Simulation summary

| Compound | Space group | Theory | Energy of formation [eV/atom] |
|---|---|---|---|
| RbGaSn2F8 | P-1 | r2SCAN+rVV10 | -2.7 |
| Mn3P | Cmcm | r2SCAN | -0.4 |
| In2USnO8 | Cmmm | r2SCAN | -2.3 |
| Sr4IrSn | C2/c | r2SCAN | -0.4 |
| Ag2Zn7Al2 | C2/m | r2SCAN | 0.0 |
| K4CuV5O15Cl | P4 | r2SCAN+U | -2.3 |
| Cd5PoS4 | I-4m2 | r2SCAN+rVV10 | -0.7 |
| CaSn2S4 | Ama2 | r2SCAN+rVV10 | -1.0 |
| juangodoyite Na2Cu(CO3)2 | P2_1/c | r2SCAN+U | -1.7 |
| Pr3MoO7 | P2_12_12_1 | r2SCAN+U | -3.2 |
| K2MnP2S7 | P-1 | r2SCAN+rVV10 | -0.9 |
| MgNi2Sn4 | R-3m | r2SCAN | -0.2 |
| Zr5Ge3O | P63/mcm | r2SCAN | -1.4 |
| Mn2GaCr3O8 | R-3m | r2SCAN+U | -2.3 |
| In7IrVO8 | F-43m | r2SCAN | -1.6 |
| Rb3H3P2O8 | C2/m | r2SCAN | -2.1 |
| Co3Ni12Ir | P4/mmm | r2SCAN | 0.0 |
| VFe8 | I4/mmm | r2SCAN | -0.1 |
| SrScAs | I4/mmm | r2SCAN+rVV10 | -1.1 |
| Hf2TaRu5B2 | P4/mbm | r2SCAN | -0.7 |
| Mg3ZrPd4 | P4/mmm | r2SCAN | -0.7 |
| SbSe2 | Cmcm | r2SCAN+rVV10 | -0.1 |
| ZrTi6Pb4 | R-3m | r2SCAN | -0.2 |
| Ta3W | P4/mmm | r2SCAN | 0.0 |
| SrMg2In | Cmcm | r2SCAN | -0.3 |
| Ag5(AsO4)Se | P4/nmm | r2SCAN | -0.6 |
| NaBiIn4S8 | R3m | r2SCAN+rVV10 | -0.8 |
| NaSn3P3 | Pmc2_1 | r2SCAN+rVV10 | -0.2 |
| BaSr5Zn4 | P4/mmm | r2SCAN | -0.1 |
| C18H14ClNO2 | P2_1 | r2SCAN+rVV10 | -0.1 |
| Pt6AgSn | P4/mmm | r2SCAN | -0.2 |
| CaZn2Al6 | P4/mmm | r2SCAN | -0.1 |